{"compound": "monoclinic hafnium oxide", "space_group": "P2₁/c", "system": "Ta_{Hf}–Al_{Hf} complex, charge +1, spin 1/2, about C1 symmetry, nucleus: O with 1 Al at 1.84 Å and 2 Hf at 2.04 to 2.14 Å, 2.64 Å from the atom with the most spin", "method": "DFT-HSE06", "remark": "a lower, rearranged state exists", "oxygen-17 hyperfine interaction tensor eigenvalue closest to zero [MHz]": -1.05, "¹⁷O principal hyperfine coupling constant (middle by magnitude) [MHz]": -1.11, "largest-magnitude principal value of the ¹⁷O hyperfine tensor [MHz]": -23.4, "core contribution to the ¹⁷O Fermi contact term [MHz]": 6.01}
{"compound": "hydroxylated w-ZnO(10-10), 3.0 OH_t + 3.0 OH_b + 3.0 H₂O per nm²", "system": "surface O atom (bonded to H and Zn, and to In of the adsorbate; accepting an H bond from O; 0.1 Å above the adsorbate-free surface's top heavy atom) beside the adsorbed product of the step O-H* + InMe3 → O-InMe2* + CH4, coverage 0.75 per nm²", "method": "PBEsol ΔSCF on r²SCAN+rVV10 geometries", "remark": "its lab check passed, but had no case like this; the product may have lower forms", "O 1s binding energy (referenced to the vacuum level of the adsorbate-free surface, calibrated to one measured line) [eV]": 536.52, "oxygen 1s core-electron binding energy shift (ΔCEBE) from the same level in the substrate [eV]": 1.47}
{"compound": "alpha-alumina", "system": "La_{Al}–Ga_{Al} complex, charge +1, spin 1/2, about C1 symmetry, nucleus: La with 10 O at 2.14 to 3.04 Å, part of the defect, 4.16 Å from the atom with the most spin", "method": "DD-PBE0 on HSE06 geometries", "remark": "the isotropic part lacks core polarization", "¹³⁹La isotropic hyperfine coupling constant [MHz]": 43.2, "anisotropic ¹³⁹La hyperfine coupling constant b (A∥ = a + 2b) [MHz]": 34.3}
{"compound": "vacancy-compensated Eu-doped Hf₀.₅Zr₀.₅O₂ (monoclinic, P21/c) with 6.25% Eu on cation sites and 1.56% vacancies on O sites", "system": "stress-free, one quasi-random Hf15Zr15Eu2O63 cell", "method": "HSE06 on r²SCAN+rVV10 geometries", "remark": "not checked against measurements; 4f levels left out", "ΔE_HOMO relative to the polar Pca2_1 phase, aligned at the anions [eV]": 0.01, "conduction-band-minimum shift from the polar Pca21 phase's value, anion-aligned [eV]": 0.22}
{"compound": "CH₃CNC(CH₂)CH₂* → CH₃CNC(CH)CH₂* + H* on Al/Cu-terminated θ-CuAl₂(101)", "method": "rev-vdW-DF2", "remark": "the surface itself rearranges", "r(C···H) of the scissile bond in the transition structure [Å]": 1.64, "modulus of the imaginary harmonic frequency of the transition structure on a rigid slab [cm⁻¹]": 1063, "net charge on the adsorbate at the saddle point (Bader partitioning) [e]": -1.62, "change in forward activation energy on including zero-point energy [eV]": -0.14}
{"compound": "reaction Ir(MeCp)* → Ir(cyclo[C(CH2)CHCHCHCH])* + H* on Ir(100)", "method": "rev-vdW-DF2", "remark": "the barrier may be too low, as DFT didn't follow the whole path", "r(C···H) of the scissile bond in the transition structure [Å]": 1.41, "modulus of the imaginary harmonic frequency of the transition structure on a rigid slab [cm⁻¹]": 671, "net charge on the adsorbate at the saddle point (Bader partitioning) [e]": -0.15, "change in forward activation energy on including zero-point energy [eV]": -0.17}
{"compound": "reaction MoCp(CO)2(NO)* → MoCp(CO)2* + NO* on Mo(110) precovered with 9.1 CO per nm²", "system": "1.75 nm² cell", "method": "harmonic transition-state theory on RPBE//rev-vdW-DF2", "remark": "an adsorbed state may be short-lived; the barrier may be too high, as the path starts above the reactants' lowest state; the saddle has no imaginary mode on a rigid slab; a lower path, on which other bonds change too, may exist; may be too fast, as any rise to the separated fragments isn't counted", "log10 of the forward rate coefficient in s⁻¹ at 200 °C": -6.0, "log10 of the forward rate coefficient in s⁻¹ at 300 °C": -2.5, "log10 of the forward rate coefficient in s⁻¹ at 400 °C": -0.1}
{"compound": "Br-substituted 2H-MoS₂ (P63/mmc, 1.56% of S replaced, N_Br = 5.8×10²⁰ cm⁻³)", "system": "bulk layered crystal, periodic array of neutral dopants, at the undoped r2SCAN+rVV10 lattice, site symmetry m, no spin-orbit coupling", "method": "LAK on r²SCAN+rVV10 geometries", "remark": "not checked against measurements; another form is close in energy, and other methods may prefer it", "atom-projected weight of Br at the conduction band edge EC [%]": 1.6, "Ec(minority spin) − Ec(majority spin) [eV]": -0.003}
{"compound": "amorphous InGaZnO_x (In/Ga/Zn molar ratio 2/1/1)", "system": "In atom (bonded to 5 O; 3.98 Å from the defect) at an O vacancy (charge 0; the missing O was bonded to 1 In, 2 Ga and 1 Zn; nearest metals Ga at 1.6 Å, Ga at 1.6 Å, In at 2.2 Å, Zn at 2.4 Å and In at 3.7 Å)", "method": "DFT-r2SCAN", "remark": "such values missed their lab check, which had only other elements; a learned potential made the glass", "nuclear quadrupole interaction constant C_Q(¹¹⁵In) [MHz]": -215, "ηQ": 0.39}
{"compound": "(101) surface of α-cristobalite SiO₂ with 4.9 F/nm²", "system": "ligand transfer F* + TiBr4 → Br* + TiFBr3, which hands Br to a top Si atom (originally bonded to 3 O and 1 F), 1.63 nm² cell", "method": "transition-state theory on RPBE//r²SCAN+rVV10", "remark": "r2SCAN+rVV10 missed its lab check on barriers", "log10 r (r in s⁻¹ per free site) from the gas phase at 1 Torr, 150 °C": -23.3, "log10 r (r in s⁻¹ per free site) from the gas phase at 1 Torr, 250 °C": -18.8, "log10 r (r in s⁻¹ per free site) from the gas phase at 1 Torr, 350 °C": -15.8}
{"compound": "clean AlN(10-10)", "system": "ordered monolayer of the thiol C12H10S (R-SH → RS* + H*, R = biphenyl-4-yl, H* on a surface anion), 4.32 molecules per nm², 2 per cell", "method": "optB88-vdW on rev-vdW-DF2 geometries", "remark": "not checked against measurements", "reaction energy per molecule relative to the uncoated surface and gas-phase molecules (negative = favorable) [eV]": -3.91}
{"compound": "a single W adatom on Ta(110) with Ru in a quarter of its top layer", "method": "transition-state theory on PBEsol with r²SCAN+rVV10's prefactor", "remark": "not checked against measurements; the added element's arrangement is assumed; the prefactor is assumed, and may be tenfold off", "per-path rate constant for adatom exchange with a surface atom at 25 °C [s⁻¹]": 4.2e-07, "per-path rate constant for adatom exchange with a surface atom at 100 °C [s⁻¹]": 0.0027, "per-path rate constant for adatom exchange with a surface atom at 250 °C [s⁻¹]": 59, "per-path rate constant for adatom exchange with a surface atom at 400 °C [s⁻¹]": 15000}
{"compound": "Ge dangling bond backed by two Si and one Ge near the interface of SiO₂ on relaxed Si₀.₇₅Ge₀.₂₅(001)", "system": "0.9 Å into the Si0.75Ge0.25 from interface 1, total charge 0, reaction: Ge• + H2O → Ge-OH + H", "method": "LC-ωPBE", "remark": "one path at one site in one model; the released atom ends up bonded, not free; an end point may not be fully relaxed; not checked against measurements", "barrier for the forward reaction [eV]": 0.96, "Ea,rev [eV]": 0.87, "reaction energy (negative = exothermic) [eV]": 0.09}
{"compound": "WC", "space_group": "P-6m2", "system": "Zn on W's site", "method": "DFT-r2SCAN", "Bader charge on Zn [e]": 0.78, "atomic magnetic moment of zinc [μB]": 0, "relaxation volume [Å3]": 0.5, "closest Zn-C contact [Å]": 2.30, "closest Zn-W contact [Å]": 2.79}
{"compound": "gaseous Cr(C2H4)(CO)4⁺", "system": "quartet, cation of: tetracarbonyl(ethylene)chromium", "method": "ωB97X-D3(BJ)", "remark": "a ground state's spin is unsure", "vibrational zero-point energy [eV]": 2.318}
{"compound": "TiSi₂ (titanium disilicide)", "space_group": "Fddd", "system": "randomly distributed Ir_Ti substitutional defects, 11.9 per 100 lattice sites, or 36% of the Ti sites", "method": "DFT-PBEsol", "remark": "a cell changed shape, which a film might not allow", "ρ_calc [g/cm³]": 6.35, "volume change relative to the perfect crystal with the same number of lattice sites (uncertainty at least 0.5 percentage points) [%]": -1.6}
{"compound": "Zn on Hf's site near the interface of amorphous HfO2 on amorphous InGaZn4O7", "system": "1.0 Å into the amorphous HfO2 from interface 2, at a site bonded to 7 O", "method": "TASK", "remark": "one site in one model; a metastable level in HSE06; involves a charge at which the stack's own anions bond to each other; the same calculation in HSE06 missed its lab check", "ε(0/-1) − E_VBM, a-InGaZn₄O₇ [eV]": 0.97}
{"compound": "amorphous In-Ga-Zn oxide (In:Ga:Zn = 3:2:1)", "system": "O atom (bonded to 2 In and 1 Ga at 1.82 to 2.15 Å), defect-free, quenched sample 5", "method": "LAK on r²SCAN geometries", "remark": "such values missed their lab check; a learned potential made the glass", "C_Q(¹⁷O) [MHz]": 3.38}
{"compound": "Zn_4 on bare β-Mo₂N-type tetragonal W₂N(001)", "system": "unreacted with the surface", "method": "r²SCAN+rVV10", "remark": "this method missed its lab check; the program warned about an electronic state; the slab's magnetism may be an artefact; the surface is metastable, as it has a lower form", "heaped or upright form energy, taken relative to the flat-lying form [eV]": 1.77}
{"compound": "gas-phase formation of TaH₂(CH₃O)₃ and SiH₃OCH₃ from TaH(CH₃O)₄ and SiH₄ via ligand exchange", "method": "ωB97X-D3(BJ)", "Ta–O bond distance (reacting bond, first reactant) [Å]": 1.91, "Mayer bond order in reactant 1 of the Ta–O bond involved in the reaction": 1.06, "Hirshfeld charge q_Ta in reactant 1 [e]": 0.78, "R_Si–H (reacting bond in reactant 2) [Å]": 1.48, "MBO(Si–H) for the reacting bond in the second reactant": 0.96, "q(Si) (Hirshfeld, second reactant) [e]": 0.29}
{"compound": "reactant complex of the gas-phase ligand exchange MgCp2 + AlCl3 → MgCpCl + AlCpCl2", "system": "singlet", "method": "PW6B95-D3(BJ)//ωB97X-D3(BJ)", "remark": "not checked against measurements", "ΔH(298 K) relative to separated reactants [kJ mol⁻¹]": -83.1}
{"compound": "a-Ga-Zn-O (cation ratio Ga:Zn = 5:1)", "system": "O atom (bonded to 3 Ga; 2.92 Å from the defect) at an O vacancy with one H 3.9 Å away (charge +1; as H on metal; the missing O was bonded to 3 Ga; the metals nearest to the vacant site are Ga at 1.8 Å, Ga at 2.1 Å, Ga at 2.4 Å, Ga at 2.9 Å and Ga at 3.2 Å)", "method": "HSE06 on r²SCAN geometries", "remark": "such values missed their lab check; a learned potential made the glass", "C_Q(¹⁷O) [MHz]": 6.77}
{"compound": "wet-etch step in which H₃PO₄ in water breaks the Si-O bond of the SiO₂ cluster model Si(OSiH₃)F₂-OSiH₃", "system": "1 further explicit water, etchant at 1 mol/L, associative path", "method": "ωB97M-V/C-PCM//B3LYP-D4", "remark": "this method missed its lab check", "Gibbs free energy of activation ΔG‡ at 25 °C for the greatest climb from the reactants or any previously reached minimum [kJ mol⁻¹]": 57.0, "log10 of the per-bond transition state theory rate in s⁻¹ at 25 °C in 1 M etchant": 2.8}
{"compound": "bare Al(111)", "system": "intact adsorbed HfCp(NMe2)3, coverage 0.91 per nm²", "method": "r²SCAN on r²SCAN+rVV10 geometries", "work function of the adsorbate-covered surface [eV]": 2.53}